| Formula | Symmetry | Case | Theory | Remark | Result |
|---|---|---|---|---|---|
| CoRuCu | P3m1 | - | PBE | - | magnetic moment 0.48 μB per atom |
| BSb | - | sheet, +2.4% biaxial strain in its plane | PBE | - | ionization energy 4.62 eV |
| ordered Mg$_{0.5}$Zn$_{0.5}$O | No. 8 | Cm order with 44% unlike pairs | SevenNet-0 (machine-learned potential) | - | energy relative to the Cm order with 56% unlike pairs -0.755 meV/atom |
| Al3PAs2 | C2221 | - | PBE | doubtful | electron effective mass 0.33 electron masses |